When NH₂ on Cl-precovered Rh(111) (7.0 Cl/nm²) (surface cell area 1.01 nm²) is calculated with rev-vdW-DF2, the shortest N-Rh distance (adsorbate N, surface Rh) is 2.01 Å and the d(N–H) in the adsorbate is 1.03 Å.